Calculated properties

| crystal | symmetry | case | method | remark | result |
|---|---|---|---|---|---|
| low-cristobalite SiO$_{2}$(101) (single-silanol coverage: 4.9 nm⁻²) | - | band of the O-H stretch of hydrogen-bonded OH bonded to Si (one mode per cell) at the reacting site before the step O-HfCl3* + MeNH2 → O-HfCl2(NHMe)* + HCl (earlier: HfCl4 binds at O-H and loses Cl as HCl), cell area 1.6 nm² | rev-vdW-DF2 | - | mean length of the bonds involved in the stretch 0.981 Å |
| perovskite PbTiO3 | - | stress-free, space group P4mm | HSE06 on r2SCAN+rVV10 geometries | not checked against measurements | calculated band gap 2.97 eV |
| bare Ge(100) p(2×2) surface with tilted dimers | - | F atom (bonded to Ge of the surface; one of 2 alike) of the adsorbed product of the step WF5* → WF4* + F* (earlier: WF6 dissociates at its bond to F), adsorbed at a surface density of 0.78 × 10¹⁴ per cm² | r2SCAN+rVV10 | the product may have lower forms | bond length between adsorbate F and surface Ge 1.76 Å; height above the topmost non-hydrogen atom of the adsorbate-free surface 1.1 Å |
| reaction Ir(EtCp)(chd)* → Ir(cyclo[CH2CHCHCHCHCH])(EtCp)* + H* on Ir(211) precovered with 7.7 CO per nm² | - | 1.82 nm² cell, chd: 1,3-cyclohexadiene | r2SCAN+rVV10//rev-vdW-DF2 | the same calculation in rev-vdW-DF2 missed its lab check on clean surfaces' barriers; an adsorbate's ring lies on the surface, and has nearly left its metal | barrier height from the adsorbed reactant to the transition state 0.42 eV |
| Ni(CH$_{3}$N(CH$_{3}$)CH$_{2}$C(CH$_{3}$)O)(ads) on Ni$_{2}$Al$_{3}$(10$\bar{1}$1) with outermost Al layer | - | - | rev-vdW-DF2 | - | net Bader charge of the adsorbate -2.94 e; adsorption-induced work function shift Δφ for a surface area of 1.21 nm² per adsorbate -0.49 eV; highest-frequency harmonic mode of the adsorbate 3063 cm^-1 |
| amorphous Ga-Zn oxide (Ga:Zn = 1:5) | - | O atom (bonded to 4 Zn; 3.55 Å from the defect) at an O vacancy holding two H (charge 0; as two H on metals; the missing O was bonded to 1 Ga and 3 Zn; nearest metals Ga at 1.6 Å, Zn at 2.1 Å, Zn at 2.2 Å, Zn at 3.0 Å and Zn at 3.5 Å) | HSE06 on r2SCAN geometries | such values missed their lab check; a learned potential made the glass; includes a lasting rearrangement of the glass | C_Q (e²qQ/h) of ¹⁷O 3.55 MHz |
| ScAl | Pm$\bar{3}$m | Os impurity, chemical potentials bounded by the elemental phases or spontaneous vacancy formation, competing compounds not considered | optB86b-vdW on r2SCAN geometries | the same calculation in r2SCAN missed its lab check; this route is in doubt | equilibrium activation energy for diffusion by the Sc vacancy mechanism, relative to its most stable site (Sc-rich limit) 4.88 eV; activation energy for Sc-vacancy-mediated diffusion at equilibrium under Al-rich conditions, referenced to the most stable site 2.03 eV |
| the reaction CH3CH2I* → C2H5* + I* on Ru(0001) precovered with 4.9 I per nm² | - | 1.02 nm² cell | RPBE//rev-vdW-DF2 | not checked against measurements | reaction energy for separately adsorbed reactants and products -0.09 eV |
| Si$_{2}$N$_{2}$O | Cmc2$_{1}$ | complex formed by a N-on-O antisite and B replacing Si (N$_{O}$–B$_{Si}$), charge +1, spin 1/2, about C1 symmetry, nucleus: B with 3 N at 1.47 to 1.48 Å, part of the defect, 3.42 Å from the atom with the most spin | r2SCAN on HSE06 geometries | in a test radical the isotropic part was over 25% off the all-electron value | ¹¹B Fermi contact term A$_{iso}$ -0.04 MHz; ¹¹B anisotropic hyperfine constant b (A∥ = a + 2b) 0.52 MHz |
| AlH(CH$_{3}$)* on Al-terminated Al$_{3}$Ti(110) precovered by N(CH$_{3}$)$_{2}$* at 3.6 nm⁻² | - | surface cell area 1.4 nm² | r2SCAN+rVV10//rev-vdW-DF2 | the same calculation in rev-vdW-DF2 missed its lab check on clean surfaces; the layer rearranges into a higher form than its reference, and a lower one may exist | formation energy with respect to solid Al and gas-phase CH$_{4}$ -0.32 eV; E$_{ads}$ − E$_{ads}$(clean surface), positive if weaker -0.11 eV |
| beta-Si3N4 | P63/m | Hg on Si's site, charge -1, spin 1/2, about Cs symmetry, nucleus: Si with 4 N at 1.66 to 1.75 Å, 4.17 Å from the atom with the most spin, mean of 2 alike | HSE06 hybrid DFT | - | net unpaired spin inside the atomic Voronoi polyhedron 0.003 electrons; N$_{d}$↑ − N$_{d}$↓ in the atom's PAW sphere 0.002 electrons |
| tellurobismuthite (Bi$_{2}$Te$_{3}$) | - | Ru at an interstitial site (Ru$_{i}$) | r2SCAN+rVV10 | - | Bader charge of the Ru atom in charge state +3 0.20 e; Bader charge of the Ru atom in charge state +2 0.07 e; Bader charge of the Ru atom in charge state +1 0.02 e; Bader charge of the Ru atom in charge state 0 -0.03 e; Bader charge of the Ru atom in charge state -2 -0.36 e |